Within revTPSS, Cd₃MgO₄ (No. 221) (remark: doubtful: it includes the strain energy of another functional's geometry) is found to have a mixing energy relative to MgO and CdO in the Fm-3m structure of 93.01 meV per atom. Mg3CdO4 (Pm-3m) was studied in PBE (remark: doubtful: it includes the strain energy of another functional's geometry), where its mixing energy relative to MgO and CdO in the Fm-3m structure equals 127.2 meV per atom.